Calculated properties

monoclinic C8H4N8 (P2_1)
functional: r2SCAN+rVV10
Bader volume averaged over C sites: 9.8 Å³
Bader volume averaged over H sites: 6.6 Å³
Bader volume averaged over N sites: 13.4 Å³

B2 cobalt monoaluminide (Pm-3m)
functional: r2SCAN
Bader volume averaged over Co sites: 17.8 Å³
Bader volume averaged over Al sites: 4.9 Å³

rhombohedral InCe3Tl3S8 (R-3m)
functional: r2SCAN+rVV10
Bader volume averaged over Tl sites: 31.4 Å³
Bader volume averaged over Ce sites: 19.6 Å³
Bader volume averaged over In sites: 15.8 Å³
Bader volume averaged over S sites: 30.8 Å³

Ba4TiP4 (P42/nmc)
functional: r2SCAN+rVV10
Bader volume averaged over Ba sites: 29.5 Å³
Bader volume averaged over Ti sites: 10.8 Å³
Bader volume averaged over P sites: 39.2 Å³

ullmannite-type NiSbSe
functional: r2SCAN
Bader volume averaged over Ni sites: 12.7 Å³
Bader volume averaged over Sb sites: 22.0 Å³
Bader volume averaged over Se sites: 22.1 Å³

trigonal FeMnCsCl6 (P312)
functional: r2SCAN+U+rVV10
Bader volume averaged over Cs sites: 38.6 Å³
Bader volume averaged over Mn sites: 11.2 Å³
Bader volume averaged over Fe sites: 9.2 Å³
Bader volume averaged over Cl sites: 31.0 Å³

Ti4Fe2Ga5 (P2/m)
functional: r2SCAN
Bader volume averaged over Ti sites: 10.7 Å³
Bader volume averaged over Fe sites: 15.0 Å³
Bader volume averaged over Ga sites: 18.7 Å³

tetragonal AuCuPd2 (P4/mmm)
functional: r2SCAN
Bader volume averaged over Pd sites: 15.2 Å³
Bader volume averaged over Cu sites: 11.2 Å³
Bader volume averaged over Au sites: 17.5 Å³

tetragonal Cu9SbAs2S12 (I-42m)
functional: r2SCAN
Bader volume averaged over Cu sites: 13.5 Å³
Bader volume averaged over Sb sites: 19.9 Å³
Bader volume averaged over As sites: 15.9 Å³
Bader volume averaged over S sites: 22.7 Å³

monoclinic AgYSi (P2_1/m)
functional: r2SCAN
Bader volume averaged over Y sites: 15.7 Å³
Bader volume averaged over Ag sites: 20.8 Å³
Bader volume averaged over Si sites: 23.4 Å³

tetragonal Ag2Cs2Br5 (P4/mmm)
functional: r2SCAN+rVV10
Bader volume averaged over Cs sites: 38.6 Å³
Bader volume averaged over Ag sites: 20.9 Å³
Bader volume averaged over Br sites: 36.5 Å³

triclinic C8H18Cu3N12O6S2 (P-1)
functional: r2SCAN+rVV10
Bader volume averaged over Cu sites: 10.6 Å³
Bader volume averaged over C sites: 9.4 Å³
Bader volume averaged over O sites: 15.5 Å³
Bader volume averaged over N sites: 13.7 Å³
Bader volume averaged over H sites: 6.5 Å³
Bader volume averaged over S sites: 16.6 Å³